Calculated properties

trigonal Sr3ZnTa2O9 (P-3m1, no. 164) | r2SCAN | net magnetization 0.0 Bohr magnetons per atom